Computed values

[mBEEF] ordered Sn0.25Ge0.75Te (space group Amm2, #38) (remark: doubtful: it includes the strain energy of another functional's geometry): enthalpy of mixing ΔH_mix from the I4/mmm end members GeTe and SnTe = 14.14 meV/atom